DFT results

- cubic TiVW$_2$ (space group F-43m, #216): LDA V/N 15 Å³/atom